According to r2SCAN+rVV10, As3GeLa6S2 [C2/m] has a PDOS(E_F) of sulfur 3p orbitals per eV per atom of S of 0.031.

According to r2SCAN + spin-orbit coupling, ZrTi2V [P4/mmm] has a m_L(Zr) with spins along the c direction of -0.003 μ_B, a m_L(V) with spins along the c direction of -0.021 μ_B, a μ_orb of Zr (spins ∥ a) of -0.005 μ_B and a μ_orb of V (spins ∥ a) of -0.021 μ_B.

According to DFT-r2SCAN, Hf4Ru5Sc [P4/mmm] has a reflectivity at 450 nm of 44 %, a reflectivity at 550 nm of 49 %, a reflectivity at 633 nm of 55 % and a reflectivity at 650 nm of 56 %.

According to r2SCAN + spin-orbit coupling, C10H14N8O4S2 [P21/c] has a spin-splitting energy ΔE (VB) of 0.00 meV, a valence-band spin-splitting constant of 0.00 eV Å, a conduction-band spin splitting Δ_c of 0.00 meV and a k-linear conduction-band spin-splitting coefficient of 0.00 eV Å.

At the DFT-r2SCAN level, FeNiPdRh [Pmmm] shows a minimum iron–rhodium bond distance d_min of 2.60 Å and a minimum nickel–palladium bond distance d_min of 2.60 Å.

According to r2SCAN+rVV10 shifted to the HSE06 gap, monoclinic EuI2 has a long-wavelength limit of the optical refractive index n_∞ of 1.97, an ion-clamped dielectric constant of 3.87, a RI at 589 nm of 2.02, a long-wavelength birefringence of 0.027, a 589 nm birefringence of 0.029 and an Abbe no. of 23.

According to DFT-r2SCAN, AgCu3 [Cmcm] has an average Bader volume of Cu of 12.0 Å³ and an average Bader volume of Ag of 15.7 Å³.

According to DFT-r2SCAN, La6Zn5Ga [Cmmm] has an E_f of -0.38 eV per atom.